DFT results

## the aqueous oxidation of the Si-Si bond of SiF3-SiH(SiH3)2 (a cluster model of silicon) by HO2⁻, 3 further explicit waters, etchant at 1 mol/L, multistep oxidation
ωB97M-V/SMD//B3LYP-D4 results
remark: this method missed its lab check
electronic complexation energy (reactant complex minus separated reactants): -37.1 kJ/mol
adduct-intermediate electronic energy measured from the reactants at infinite separation: -126.3 kJ/mol
electronic energy of the second transition state relative to the separated reactants, Si-O forms, Si-Si breaks, O-O breaks and H transfer: -77.9 kJ/mol
electronic energy of the product complex relative to the isolated reactants: -659.3 kJ/mol

## aqueous reaction of the F⁻ ion with B(OH)₂-OSi(OH)₃ (a cluster representing borosilicate glass) that breaks the B-O bond, microsolvated by 6 extra waters, 1 mol/L etchant, associative route
ωB97M-V/SMD//B3LYP-D4 results
remark: this method missed its lab check
electronic complexation energy (reactant complex minus separated reactants): -73.5 kJ/mol
electronic energy ΔE of the first TS (formation of the boron-fluorine bond) with the isolated reactants as zero: -50.7 kJ/mol
adduct-intermediate electronic energy measured from the reactants at infinite separation: -86.6 kJ/mol
electronic energy of TS2 (B-O bond cleavage) relative to the separated reactants: -22.2 kJ/mol
electronic energy of the product complex relative to the isolated reactants: -71.4 kJ/mol